First-principles data

## isolated Al adatom at the B-type step (triangular microfacet) on Hf(0001)
RPBE results
remark: the same calculation in r2SCAN+rVV10 missed its lab check on barriers; the program warned about an electronic state
barrier for descending the step by a hop, from its upper edge: 0.924 eV
barrier for descending the step by exchange, from its upper edge: 0.213 eV